{"formula": "monoclinic TiTa2Te4", "sg": "C2/m", "xc": "optPBE-vdW", "remark": "doubtful: it includes the strain energy of another functional's geometry", "formation energy from the elements [eV/atom]": -0.36}
{"formula": "hexagonal TiVMo2N4", "sg": "P-6m2", "xc": "WC", "remark": "doubtful: it includes the strain energy of another functional's geometry", "formation energy from the elements [eV/atom]": -1.27}
{"formula": "monoclinic Cs7Fe4F15", "sg": "P21/c", "xc": "r2SCAN meta-GGA", "formation energy from the elements [eV/atom]": -2.73}
{"formula": "orthorhombic ScGeSe3", "sg": "Cmc21", "xc": "PET-OMat-S (machine-learned potential)", "remark": "doubtful: it includes the strain energy of another functional's geometry", "formation energy from the elements [eV/atom]": -0.89}
{"formula": "WCoNi2Si5", "sg": "P3m1", "xc": "vdW-DF-cx", "remark": "doubtful: it includes the strain energy of another functional's geometry", "formation energy from the elements [eV/atom]": -0.28}
{"formula": "orthorhombic PdInPb", "sg": "Ima2", "xc": "MACE-MPA-0 (machine-learned potential)", "formation energy from the elements [eV/atom]": -0.30}
{"formula": "rhombohedral La2PtAl6Si4", "sg": "R-3m", "xc": "HSE06 hybrid DFT", "remark": "doubtful: it includes the strain energy of another functional's geometry", "formation energy from the elements [eV/atom]": -0.63}
{"formula": "monoclinic Hg2Al3GaSe4", "sg": "Cm", "xc": "DFT-LDA", "formation energy from the elements [eV/atom]": -0.47}
{"formula": "trigonal SrAl2H2", "sg": "P-3m1", "xc": "vdW-DF-C09", "remark": "doubtful: it includes the strain energy of another functional's geometry", "formation energy from the elements [eV/atom]": -0.44}
{"formula": "trigonal MgScIr2Ga2", "sg": "P-3m1", "xc": "PET-OMat-S (machine-learned potential)", "formation energy from the elements [eV/atom]": -0.61}
{"formula": "cubic ZrPtZnIn", "sg": "F-43m", "xc": "GAM", "remark": "doubtful: it includes the strain energy of another functional's geometry", "formation energy from the elements [eV/atom]": -0.46}
{"formula": "alpha-OsP4", "sg": "P21/c", "xc": "r2SCAN meta-GGA", "formation energy from the elements [eV/atom]": -0.45}
{"formula": "tetragonal SrZrPd2", "sg": "P4/mmm", "xc": "HSE06 hybrid DFT", "remark": "doubtful: it includes the strain energy of another functional's geometry", "formation energy from the elements [eV/atom]": -0.70}
{"formula": "monoclinic Y2Pt6Si", "sg": "C2/m", "xc": "vdW-DF3-opt1", "remark": "doubtful: it includes the strain energy of another functional's geometry", "formation energy from the elements [eV/atom]": -1.07}
{"formula": "Ca3N2", "sg": "P-3m1", "xc": "WC", "remark": "doubtful: it includes the strain energy of another functional's geometry", "formation energy from the elements [eV/atom]": -1.06, "measured": "Ca3N2 (Ia-3): formation enthalpy = -431 kJ/mol (single crystal, 298 K)"}
{"formula": "Cu4ZnHgGe2S2Se6", "sg": "Cm", "xc": "PET-OMAD-S (machine-learned potential)", "formation energy from the elements [eV/atom]": -0.31}
{"formula": "monoclinic Ga4Al5InP4Sb6", "sg": "Cm", "xc": "DFT (PBEsol)", "formation energy from the elements [eV/atom]": -0.18}
{"formula": "monoclinic Ca2YAgSe4", "sg": "P2/m", "xc": "PET-OMAD-S (machine-learned potential)", "formation energy from the elements [eV/atom]": -1.58}
{"formula": "monoclinic Fe2Pt2Ni7", "sg": "C2/m", "xc": "DFT (PBEsol)", "formation energy from the elements [eV/atom]": -0.06}
{"formula": "orthorhombic LaCo2GeN", "sg": "Cmcm", "xc": "HSE06 hybrid DFT", "remark": "doubtful: the cell isn't fully relaxed", "formation energy from the elements [eV/atom]": -0.61}
{"formula": "tetragonal BaPdGeSi2", "sg": "I4mm", "xc": "r2SCAN meta-GGA", "formation energy from the elements [eV/atom]": -0.52}
{"formula": "hexagonal SrPt3Si2", "sg": "P63/mmc", "xc": "SCAN+rVV10", "remark": "doubtful: it includes the strain energy of another functional's geometry", "formation energy from the elements [eV/atom]": -0.99}
{"formula": "MgLu2TiO6", "sg": "R-3", "xc": "HSE06 hybrid DFT", "formation energy from the elements [eV/atom]": -3.32}
{"formula": "orthorhombic MnV4PtC2", "sg": "Immm", "xc": "r2SCAN meta-GGA", "formation energy from the elements [eV/atom]": -0.49}